polar orthorhombic (Pca21) HfO₂ with Sc on 12.5% of the cation sites and compensating vacancies on 3.12% of the O sites, clamped to the polar phase's (001) plane at -2% biaxial strain, in its own lowest orientation, one quasi-random Hf28Sc4O62 cell by PBEsol (remark: not checked against measurements) -> theoretical E_gap (counting any defect levels) 3.81 eV
Ge, S at a substitutional site paired with Al at a substitutional site, net spin 1 μB at charge 0 and 0 μB at charge -1 by DD-r2SCAN (remark: it has rearranged away from the named sites) -> mass-weighted displacement ΔQ between charge states 0 and -1 6.26 amu^½ Å, peak atomic displacement for the 0/-1 charge-state pair 0.76 Å
aqueous cleavage of the Sn-O bond of Sn(CH3)(OH)2-OSn(OH)2CH3 (a cluster model of a tin-oxo resist) by F⁻, 3 further explicit waters, etchant at 1 mol/L, a path on which the metal first binds the new group by LC-ωPBE-D3(BJ)/SMD//B3LYP-D4 (remark: this method missed its lab check; includes the metal's uptake of water; the metal may hold too few waters; forms with a further bridge, which can be much lower, were left out) -> reactant-complex free energy at 25 °C, referenced to the free reactants 1.1 kJ mol⁻¹, G(TS2) − G(separated reactants) for the Sn–O bond-breaking step at 25 °C 4.5 kJ mol⁻¹, ΔG(separated reactants → product complex) at 25 °C -8.7 kJ mol⁻¹
dissociation of adsorbed SiF₄ into adsorbed SiF₃ and F on Si/Ti-terminated C54 TiSi₂(131) (a < b < c setting) by rev-vdW-DF2 (remark: DFT didn't follow the whole path) -> breaking Si-F bond distance at the TS 1.64 Å, transition-state imaginary-mode wavenumber with immobile slab atoms, sign dropped 131 1/cm, total net Bader charge of the adsorbed species in the TS geometry -0.24 e, zero-point energy contribution to the forward activation barrier -0.03 eV
Pd (Fm3̄m, cubic), He interstitial migration, at the highest saddle for diffusion in three dimensions, He next to 4 Pd by r2SCAN (remark: run without spin, though r2SCAN would give the crystal moments) -> lower local-mode energy ħω_⊥ of helium transverse to the path (frozen host) 48 meV, higher He vibrational frequency ħω normal to the jump path in a rigid host lattice 53 meV
amorphous HfO₂ with 6.7 F/nm², ligand transfer F* + B(CH3)3 → CH3* + BF(CH3)2, which hands CH3 to a top Hf atom (originally bonded to 5 F and 1 O), 1.19 nm² cell by r2SCAN+rVV10 (remark: one patch of a glass that a learned potential made; the surface is metastable, as it has a lower form) -> r(C–Hf) for the newly formed bond, product 2.19 Å
short-circuited Ru(0001)/ZrO₂(111)/Ru(0001) capacitor with a polar Pca2_1 film, 6 cation planes thick, hcp Ru strained to fit the film, abrupt single-domain model, polarization counted from cubic fluorite, with 1/2 N added for each outermost cation at its top interface by PBEsol with a finer k-mesh on r2SCAN+rVV10 geometries (remark: not checked against measurements) -> energy difference between the two polarisation directions (upward minus downward) -0.44 J m⁻²
Au on Ti's site in amorphous TiN, mean over sites by PBEsol on r2SCAN geometries (remark: not checked against measurements; a learned potential made the glass; some hops differ from the host atom's; other atoms move most in some hops; some hops don't start from their lowest state; only 2 sites gave a value; sites were chosen for an easy hop of the host's atom) -> difference in vacancy-mediated diffusion activation energy from Ti self-diffusion, taken as barrier difference less vacancy binding energy -1.54 eV
MgO, Li dopant on a Mg site paired with a Ga dopant on a Mg site, in its lowest form at each charge by HSEsol (remark: the supercell may bias an open shell's anisotropy; not checked against measurements) -> lower bound over defect orientations of the formation energy change per unit tensile biaxial strain in the (001) plane, charge +1, Fermi level at VBM 8 meV/%, biaxial strain coefficient of the defect formation energy ((001) plane, tensile positive), highest value over all orientations, charge state +1, Fermi energy at the valence-band edge 26 meV/%, strain derivative of the defect formation energy for uniaxial stress along [110] (tensile strain positive), charge state +1, E_F at the VBM, minimum over defect orientations -4 meV/%, maximum strain derivative of the defect formation energy over orientations, uniaxial tension along [110], charge state +1, Fermi level at the VBM 13 meV/%
gas-phase protonolysis TS for GeH(OCH₃)₃ + CH₃OH → Ge(OCH₃)₄ + H₂, singlet path by ωB97X-D3(BJ) -> imaginary-mode wavenumber (magnitude) 1333 1/cm, Ge–H bond length (additional bond between the reactants) 1.96 Å, Mayer bond order of the extra germanium–hydrogen bond connecting the two reactant fragments 0.15, sum of Hirshfeld atomic charges Σq over the fragment from reactant 1 -0.06 e
unsupported 6-cation-layer slab model of the rutile (P42/mnm) SnO₂ (110) surface, 2×1 cell, bare, doped with 1 Ti for Sn per 43 Å² cell, dopants in the middle layers by one-shot HSE06 on r2SCAN+rVV10 orbitals and geometries (remark: not checked against measurements) -> solution energy (taking up rutile TiO2 and giving off rutile SnO2) 0.377 eV per Ti
R3m γ-InSe with 3.12% N_Se (N concentration 5.3×10²⁰ cm⁻³), bulk layered crystal, periodic array of neutral dopants, site beside 3 In (in its layer's upper half, along z), at the undoped r2SCAN+rVV10 lattice, a competing form, moved to the site beside 3 In (in its layer's lower half, along z), site symmetry 3m by r2SCAN+rVV10 (remark: not checked against measurements) -> relative energy ΔE with respect to the lowest-energy configuration of site symmetry 3m 0.01 eV, mean NN distance d_NN of N 2.139 Å, magnitude of the N off-centring from the lattice site 0.68 Å, supercell magnetic moment per dopant atom 0.94 μ_B